Calculations on the CHf2N(10-10) surface (space group R-3m) (3.7 Å thick) with GGA-PBEsol yield a N(E) within ~0.2 eV of E_F of 0.597 states/eV per atom. Calculations on the rock-salt rubidium bromide(110) surface (space group Fm-3m) (7.3 Å thick) with GGA-PBEsol yield a calculated lowest direct bandgap of 3.603 eV. In experiments on bulk RbBr (NaCl structure, Fm-3m), the band gap is 7.2 eV. With GGA-PBEsol, we obtain for the CoNiSi4(101) surface (space group P4/mmm) (12.3 Å thick) a work function φ of 4.96 eV. Calculations on the point defect Ge_Al in scandium orthoaluminate (space group R3c) (substitution level 1/8) with r²SCAN yield a ΔE_sub of 6.60 eV. With r²SCAN, we obtain for HgTe6Zn5 (space group Cm) an orientationally averaged effective hole mass (harmonic average) of 0.198 m0. Calculations on IrPt4 (space group I4/m) with GGA-PBE yield a N(E) within ~0.2 eV of E_F of 1.633 states/eV per atom. With GGA-PBEsol, we obtain for the point defect Li_i[0] in LiNaNb2O6 (space group R3) (40 atoms per supercell, pure elements as reference) (remark: doubtful: it includes the strain energy of another functional's geometry) an energy of formation of -0.37 eV. Calculations on the point defect Mn_Ti in O4TaTi (space group I41md) (16.7% Mn-doped) with HSE03 yield a net spin magnetic moment per cell of 8.999 μ_B and a highest spin moment of any atom of 4.138 μ_B.